Simulation summary

Compound	Case	Functional	Remark	Atoms-in-molecules (AIM) charge on Rh in the ground state [e]	Rh Bader charge (core-hole state, incl. hole charge) [e]	Range (max − min) of Rh 3d5/2 shifts over like atoms in the initial-state approximation [eV]
bare Rh(111)	surface Rh atom (bonded to 9 Rh, and to C of the adsorbate; 0.1 Å above the adsorbate-free surface's top heavy atom; one of 4 alike) beside the adsorbed product of the step CoCp(CO)2 → Co(C5H5)(CO)* + CO*, coverage 1.01 per nm²	r²SCAN on r²SCAN+rVV10 geometries	the product may have lower forms	0.04	-0.08	0.10